ion-pair production in the gas phase (e + CuCl(OH) → Cu(OH)⁺ + Cl⁻ + e)
functional: CCSD(T)//ωB97X-D3(BJ)
remark: not checked against measurements
thermochemical threshold energy at 0 K: 8.84 eV

CH2CHCH2/Pt(111), 1.29 nm² cell
functional: RPBE//rev-vdW-DF2
mean formation energy per adsorbate (5.4 per nm², against CH4(g) and H2(g)): 3.93 eV
mean formation energy per adsorbate (6.2 per nm², against CH4(g) and H2(g)): 4.20 eV

Mo2/Rh(111), lowest flat-lying form
functional: DFT (PBEsol)
shortest Mo-Mo distance within the cluster: 2.25 Å
shortest distance to a surface Rh atom: 2.34 Å
net Bader charge on the cluster: 0.97 e
net Hirshfeld spin moment on the cluster: 0.0 μB
adhesion energy against the free cluster frozen in this shape (positive if bound): 7.72 eV

the gas-phase dissociative electron attachment e⁻ + AsOBr3 → AsOBr2⁻ + Br
functional: B2GP-PLYP-D3(BJ)//ωB97X-D3(BJ)
remark: not checked against measurements
thermochemical threshold energy at 0 K: -2.01 eV

L12 Pt3In (Pm-3m), r2SCAN structure
functional: LAK
product ρλ of resistivity and mean free path (constant mean free path): 9.80 ×10⁻¹⁶ Ω m²

monoclinic HfO2 (P2_1/c, #14), vacancy on the oxygen sublattice (VO), on the O site with 4 Hf neighbours at a mean 2.20 Å, net spin 0 μB at charge 0 and 1 μB at charge -1
functional: HISS
remark: such barriers missed their lab check, and real ones can be far lower
classical capture barrier from the configuration-coordinate curves (electron capture at charge 0): 0.03 eV
Marcus capture barrier (electron capture at charge 0): 0.03 eV

SiN adsorbate on the Al/Ir-terminated IrAl(110) facet
functional: rev-vdW-DF2
net Bader charge on the adsorbate: -0.82 e
work function change on adsorption (one adsorbate per 1.02 nm²): -0.13 eV
highest harmonic wavenumber of the adsorbate: 702 cm-1

silicon oxidation by aqueous Cl2 in the cluster approximation (Si-Si bond of Si(SiH3)F2-SiH3), 3 further explicit waters, etchant at 1 mol/L, multistep oxidation
functional: PBE0-D3(BJ)/SMD//B3LYP-D4
remark: this method missed its lab check
Gibbs energy barrier at 25 °C (largest rise from the reactants or any minimum reached first): 64.8 kJ/mol
log10 of the Eyring rate per bond in s⁻¹ (25 °C, 1 mol/L of etchant): 1.4

a-InGaZnO (In:Ga:Zn = 10:1:1), O atom (bonded to 2 In and 1 Ga at 1.79 to 2.17 Å), defect-free, quenched sample 2
functional: r2SCAN with semicore states
remark: such values missed their lab check; a learned potential made the glass
quadrupole coupling C_Q of ¹⁷O: 5.47 MHz

aqueous Ge-Ge bond oxidation with H2O2 as the oxidant in the Ge(GeH3)(SiH3)(OH)-GeH3 cluster used to model SiGe, 3 further explicit waters, etchant at 1 mol/L, multistep oxidation
functional: ωB97M-V/C-PCM//B3LYP-D4
remark: this method missed its lab check
Gibbs energy of the reactant complex relative to the separated reactants (25 °C): 27.6 kJ/mol
Gibbs energy of the intermediate relative to the separated reactants (adduct, 25 °C): 116.7 kJ/mol
Gibbs energy of the second transition state relative to the separated reactants (Ge-O forms, Ge-Ge breaks, O-O breaks and H transfer, 25 °C): 155.3 kJ/mol
Gibbs energy of the product complex relative to the separated reactants (25 °C): -338.0 kJ/mol

gas-phase dissociation SnMe3(OSiH3) → SnMe3 + SiH3O
functional: r2SCAN-D4//ωB97X-D3(BJ)
remark: not checked against measurements
bond dissociation energy at 0 K: 4.16 eV

gas-phase reaction Al(EtCp) → Al(CH3) + cyclo[C(CH2)CHCHCHCH]
functional: transition-state theory on PBE0-D3(BJ) with Lindemann falloff
remark: the same calculation in ωB97M-V missed its lab check on main-group rates; the saddle lies below the separated products
log10 of the rate constant in s⁻¹ (300 °C, in 100 Pa of N2): -10.0

gaseous AlH(NMe2)2, name: bis(dimethylamido)hydridoaluminium
functional: binary-encounter-Bethe (BEB) theory on Hartree-Fock orbitals with an ωB97M-V threshold
remark: not checked against measurements
total electron-impact ionization cross section at 70 eV: 18.7 Å²
total electron-impact ionization cross section at 100 eV: 18.2 Å²
total electron-impact ionization cross section at 200 eV: 14.3 Å²
total electron-impact ionization cross section at 500 eV: 8.35 Å²
total electron-impact ionization cross section at 1000 eV: 5.04 Å²

gaseous MoCl5(AsH3)⁻, triplet, anion of: (arsine)pentachloromolybdenum
functional: PBE0-D3(BJ)//ωB97X-D3(BJ)
remark: the singlet is spin-contaminated, so the true gap is probably about twice this
electronic energy of the singlet relative to the triplet: 0.35 eV

the gas-phase dissociative electron attachment e⁻ + TiEtCl2 → TiEtCl + Cl⁻
functional: PBE0-D3(BJ)//ωB97X-D3(BJ)
remark: not checked against measurements
thermochemical threshold energy at 0 K: 1.28 eV

RuAl (Pm-3m, #221), [001](110) slip, under 2% compressive biaxial strain in the plane
functional: PBEsol on r2SCAN geometries
remark: not checked against measurements
unstable stacking fault energy (relaxed only along the normal): 1138 mJ/m²